Calculated properties

[PBEsol on r2SCAN geometries] nickel monoaluminide in Pm-3m, cubic, iron incorporated on the nickel sublattice: local magnetic moment on Fe = 0.08 μ_B
[RPBE on r2SCAN geometries] titanium nitride in Fm-3m, cubic, iron diffusion by exchange with a vacancy, on Ti's site, paired with a vacancy of Ti: Fe magnetic moment in the lowest-energy configuration = 3.00 μ_B
[r2SCAN meta-GGA] gallium nitride in P6_3mc, hexagonal, substitutional Fe on the Ga site at the (11-20) prismatic stacking fault, with a shift of 1/2[1-101], charge 0: local magnetic moment on Fe in the site adjacent to the fault plane = 3.89 μ_B, μ(Fe) far from the fault = 3.91 μ_B
[r2SCAN meta-GGA] RuAl in Pm-3m, Fe on Ru's site at the top of the slip by [001] on (110) (remark: this method probably overstates the magnetism): local magnetic moment on Fe in the site adjacent to the fault plane = 2.67 μ_B, μ(Fe) far from the fault = 2.79 μ_B